First-principles data

Pb2CdSTe2 (space group P-3m1), (11-20) surface, 10.8 Å film | HSEsol | calculated bandgap: 1.43 eV
cesium rubidium indium oxide CsRbIn2O2 (space group Cm) | HSE03+SOC | calculated bandgap: 1.15 eV
V-Au compound VAu8 (space group I4/mmm), (110) slab, 18.5 Å thick film | DFT (PBEsol) (remark: not the ground state) | work function φ: 5.04 eV
Ti2N2S (space group Cmc21) | DFT (r2SCAN) | highest phonon frequency at q = 0 for the cell used in the calculation: 787.5 cm-1
Ca-Co-In-Sn compound Ca3CoIn3Sn2 (space group P-62m), Cd_Sn, 1/6 substitution | DFT (PBEsol) | substitution energy: 0.46 eV
GaB3N2P2 (space group Cm), V_P⁰ (next to 2 B), 32 atoms per supercell | r2SCAN+SOC | N(E) within ~0.4 eV of E_F: 0.142 states/eV per atom
FeF2 (space group C2/m) | HSE03 (remark: not the ground state) | maximum spin magnetic moment on a single atom: 3.612 Bohr magnetons; vs measured: FeF2 (P42/mnm): ordered moment = 4 μB (for Fe, 23 K)
lanthanum scandium palladium silicide La2ScPd4Si3 (space group C222), As_Si (5-fold site), 1/9 substitution | DFT (PBEsol) | N(E) within ~0.4 eV of E_F: 0.633 states/eV per atom
CdSnGeO4 (space group Pmc21), Bi_Ge, 1/4 substitution | hybrid DFT (HSE06) (remark: doubtful: it includes the strain energy of another functional's geometry) | substitution energy: 0.77 eV
Sc3AsSe (space group P21/m) | DFT (PBEsol) | average volume per atom: 21.0 Å^3/atom
SrLaCuTe3 (space group P-1), neutral Cu-on-La antisite, 36-atom cell, from the pure elements | r2SCAN+D3(BJ) (remark: doubtful: it includes the strain energy of another functional's geometry) | formation enthalpy: 6.15 eV
Ta3W4Cr (space group P4/mmm), Mo substituting for W (14-fold site), 1 in 16 | HISS | N(E) within ~0.4 eV of E_F: 0.479 states/eV per atom
ordered ScSe0.5S0.5(11-20) slab (space group R3m), 7.3 Å thick film | r2SCAN+rVV10 | work function φ: 3.32 eV
indium gallium aluminum nitride InGa2Al5N8 (space group Pmm2), V_Al⁰ (site 3 of 4), 32 atoms per supercell | TM (remark: doubtful: the moment doesn't fit the electron count, so bands are partly filled on this k-mesh) | net μ_spin per cell: 0.856 Bohr magnetons | maximum spin magnetic moment on a single atom: 0.097 Bohr magnetons
Sr-Cu-Ag-Zn compound Sr2CuAgZn (space group Cm) | DFT (r2SCAN) | N(E) within ~0.4 eV of E_F: 0.498 states/eV per atom | G_Hill: 14.80 GPa | VRH-averaged elastic modulus E: 38.44 GPa | mixing enthalpy with respect to Immm Sr2Cu2Zn and Immm Sr2Ag2Zn: 10.18 meV atom⁻¹ | Poisson's ratio (Hill): 0.299 | polycrystalline longitudinal sound velocity: 3.123 km/s
VPt3SSe7 (space group Pm), neutral S-on-Pt antisite (site 2 of 3), 24-atom cell | DFT (r2SCAN) | N(E) within ~0.4 eV of E_F: 0.251 states/eV per atom | spin polarization near the Fermi level: 44.66 % | net μ_spin per cell: 2.782 Bohr magnetons | maximum spin magnetic moment on a single atom: 1.556 Bohr magnetons
Ti-Mo compound Ti3Mo5 (space group C2/m), (010) slab, 11.2 Å thick film | DFT (r2SCAN) | work function φ: 4.59 eV
gamma2-Mn5Al8 (space group R3m), Mo_Mn (next to 7 Al and 5 Mn), 1/10 substitution | DFT (r2SCAN) (remark: doubtful) | N(E) within ~0.4 eV of E_F: 0.524 states/eV per atom | spin polarization near the Fermi level: -29.94 % | net μ_spin per cell: 18.87 Bohr magnetons | maximum spin magnetic moment on a single atom: 3.478 Bohr magnetons
Y-Au-Zn compound Y2AuZn5 (space group P21/m), Y_Au⁰, 32 atoms per supercell | BLYP | N(E) within ~0.4 eV of E_F: 0.572 states/eV per atom
palladium thallium fluoride PdTl2F6 (space group P-3m1), Pb_Tl, 1/6 substitution | DFT (PBEsol) | substitution energy: -0.71 eV
hafnium zirconium niobium nitride Hf2Zr3NbN6 (space group P4mm), C_N (next to 1 Hf and 5 Zr), 16.7% C doping | DFT (r2SCAN) | N(E) within ~0.4 eV of E_F: 0.278 states/eV per atom
Sc-Ru-Ni compound Sc2Ru3Ni (space group R-3m) | DFT (r2SCAN) | lattice parameter a: 5.085 Å | length of lattice vector c: 12.43 Å
Rh-Pd-Zn compound Rh2PdZn3 (space group P4/mmm) | DFT (LDA) (remark: doubtful: it includes the strain energy of another functional's geometry) | formation energy per atom: -0.48 eV/atom
ZnAlNO (space group Pca21), As_N, 1/8 substitution | MS-B86bl (remark: doubtful: it includes the strain energy of another functional's geometry) | substitution energy: 3.36 eV